Calculated properties

Task: estimate the HSE06+D3(BJ) result for an S vacancy with added Cl near the interface of amorphous Al2O3 on monolayer MoS2 (1.5 Å into the monolayer MoS2 from interface 1) (remark: one site in one model; a broken-symmetry spin state).
Answer: net spin magnetic moment in charge state -2 1 Bohr magnetons, closest-neighbor bond length of the Cl atom, to Mo, charge state -2 2.520 Å, IAO charge of the Cl atom, charge state -2 -0.42 e and highest Hirshfeld atomic spin density, on Mo, q = -2 0.79 Bohr magnetons

Q: What does RPBE on r²SCAN+rVV10 geometries give for a shorted capacitor of polar (Pca21) ZrO2 (001) between Ti-ended TiN(111) electrodes (8 cation planes thick, rock-salt TiN strained to fit the film, abrupt single-domain model, polarization counted from cubic fluorite, with 1/2 O removed and 1/2 F added for each outermost cation at its top interface, polarized toward the top interface) (remark: not checked against measurements; a band edge is near the Fermi level in r2SCAN+rVV10, so carriers may spill into the film in the reference capacitor; electrons in the film probably pin an interface's barrier in the reference capacitor)?
A: The top-interface CBO shift from the stoichiometric-interface value is 0.39 eV.

Task: estimate the optB86b-vdW on r²SCAN geometries result for La diffusing by the vacancy mechanism in ruthenium monosilicide (No. 221) (on the Si sublattice, in a pair with one Si vacancy) (remark: the same calculation in r2SCAN missed its lab check).
Answer: Ea for diffusion at constant cv 1.29 eV

Q: What does r²SCAN on r²SCAN+rVV10 geometries give for a surface O atom (bonded to 2 Hf, and to Ti of the adsorbate; 0.7 Å below the adsorbate-free surface's top heavy atom) beside the adsorbed product of the step O-H* + O-Ti(OiPr)3* → (O)2Ti(OiPr)2* + iPrOH (earlier: Ti(OiPr)4 binds at O-H and loses OiPr as iPrOH) on hydroxylated monoclinic HfO2(-111) surface (2.3 terminal OH/nm², 2.3 bridging OH/nm²) (coverage 0.76 × 10¹⁴ cm⁻²) (remark: the product may have lower forms)?
A: The O Bader charge (ground state) is -1.26 e and the final-state Bader charge of O, including the core-hole charge is -0.78 e.

Task: estimate the HSE06 on r²SCAN geometries result for GaP:Mg (F-43m, [Mg] = 1.5×10²¹ cm⁻³, 6.25% of the Ga sublattice) (periodic dopants in charge state q = 0, undoped lattice parameters from r2SCAN, w/o SOC) (remark: this method missed its lab check).
Answer: calculated change in Eg on adding as many holes to the undoped host in jellium 0.012 eV, hole optical mass in the jellium-doped pure host at equal carrier density 0.475 m₀ and bare plasma energy of the undoped host with the same number of holes in jellium 2.12 eV

Task: estimate the r²SCAN on HSE06 geometries result for the H-vacancy pair (H_i–V_O) in zircon-type ZrSiO4 (charge 0, spin 1/2, about Cs symmetry, nucleus: O with 1 Si at 1.63 Å and 2 Zr at 2.18 to 2.20 Å, 2.18 Å from the atom with the most spin) (remark: this charge is never the stable one; in a test radical the isotropic part was over 25% off the all-electron value).
Answer: ¹⁷O Fermi contact term 3.61 MHz and ¹⁷O dipolar hyperfine coupling T (A∥ = a_iso + 2T) -1.54 MHz

Q: What does rev-vdW-DF2//r²SCAN+rVV10 give for the etch reaction SnF4(s) + 3 HNMe2(g) → SnF(NMe2)3(g) + 3 HF(g) of SnF4 bulk phase (I4/mmm) (remark: only r2SCAN+rVV10 has a lab check's verdict)?
A: The overall reaction energy per removed atom is 2.84 eV.

Task: estimate the ωB97M-V without VV10//ωB97X-D3(BJ) result for gaseous IrCp(CO)(NCMe) (name: (acetonitrile)(carbonyl)(cyclopentadienyl)iridium).
Answer: μ 3.75 D

Q: What does r2SCAN give for heavily titanium-doped 3C-SiC (F-43m, doping concentration 1.5×10²¹ cm⁻³, 3.12% C-site substitution) (periodic dopant array, charge state q = 0, cell fixed to the undoped r2SCAN lattice, local symmetry 3m, no SOC) (remark: not checked against measurements; the conduction band edge is ill-defined)?
A: The change in energy on doping of the lowest level arising from the conduction band edge splitting is -0.747 eV, the fraction of conduction-band-edge spectral weight in the lowest of the split levels is 12 %, the ΔE of the second-lowest split CBM level (doped minus undoped) is -0.509 eV, the spectral weight of the first excited sublevel of the split conduction band minimum (CBM) is 20 %, the doping-induced shift of the third-lowest sublevel of the split conduction band edge is 0.202 eV and the spectral weight of the third-lowest level into which the conduction band edge splits is 50 %.

Q: What does HSE06 on r²SCAN geometries give for a Zn atom (bonded to 4 O; 3.75 Å from the defect) at interstitial H (charge +1; as a hydroxyl; nearest metals Ga at 2.3 Å, Ga at 2.4 Å, Zn at 2.5 Å, Zn at 2.9 Å and Ga at 3.1 Å) in non-crystalline In–Ga–Zn oxide with [In]:[Ga]:[Zn] = 1:3:2 (remark: such values missed their lab check; a learned potential made the glass; includes a lasting rearrangement of the glass)?
A: The QCC C_Q for Zn-67 is 12.2 MHz.

Q: What does G0W0@ωB97X-D3(BJ)//ωB97X-D3(BJ) give for gaseous HfCp2F2 (name: bis(cyclopentadienyl)difluorohafnium) (remark: not checked against measurements)?
A: The IE of occupied level 7, numbered from the top with degenerate levels merged is 13.4 eV, the IE of occupied level 8, numbered from the top with degenerate levels merged is 13.5 eV, the IE of occupied level 9, numbered from the top with degenerate levels merged is 13.5 eV, the IE of occupied level 10, numbered from the top with degenerate levels merged is 13.6 eV, the IE of occupied level 11, numbered from the top with degenerate levels merged is 13.9 eV and the IE of occupied level 12, numbered from the top with degenerate levels merged is 14.1 eV.

Task: estimate the r2SCAN result for cleavage fracture on (10-11) planes in lithium niobate (No. 161) (LiNbO3-type, non-planar (corrugated) cut, the two halves interlocking by 0.60 Å, O-terminated on both sides) (remark: not checked against measurements; may depend on the slab's thickness; this cut was chosen for its relaxed work, and a flat one may break fewer bonds).
Answer: ideal work of separation W_sep to create two unrelaxed surfaces 4.66 J/m2 and rigid separation energy per cut bond 0.91 eV

Q: What does r2SCAN give for a Zn atom (bonded to 4 O; 3.92 Å from the defect) at an O vacancy (charge +2; the missing O was bonded to 1 Ga and 3 Zn; nearest metals Ga at 2.1 Å, Zn at 2.2 Å, Zn at 2.3 Å, Zn at 2.4 Å and Zn at 3.7 Å) in amorphous Ga-Zn oxide (Ga:Zn = 1:1) (remark: such values missed their lab check; a learned potential made the glass)?
A: The QCC C_Q for Zn-67 is -10.3 MHz and the EFG asymmetry parameter η is 0.44.

Q: What does RPBE on r²SCAN geometries give for Ti diffusing by the vacancy mechanism in intermetallic Ni2Al3 (No. 164) (on the Al sublattice, in a pair with one Al vacancy) (remark: not checked against measurements)?
A: The solute–vacancy binding enthalpy at 0 K (positive when the pair is bound) is 0.10 eV.

Q: What does r²SCAN ΔSCF give for a Ga atom (neighbours O at 1.85, 1.89, 1.93, 1.97 and 2.00 Å; nearest metal Ga at 2.91 Å) in amorphous indium gallium oxide with an atomic In:Ga ratio of 1:5 (quenched sample no. 8, free of defects) (remark: not checked against measurements; a learned potential made the glass)?
A: The ΔBE(Ga 2p) relative to the Ga mean in the defect-free film is -0.02 eV.

Q: What does rev-vdW-DF2 give for Ni(CH2CHCH2)2(g) + 12 N2O(g) → Ni(s) + 6 CO2(g) + 5 H2(g) + 12 N2(g) (remark: this method missed its lab check, putting depositions too far uphill)?
A: The ΔE_elec of reaction is -27.84 eV, the ΔG_rxn (200 °C, each gas at 1 bar) is -35.61 eV, the ΔG_rxn (300 °C, each gas at 1 bar) is -36.95 eV and the ΔG_rxn (400 °C, each gas at 1 bar) is -38.32 eV.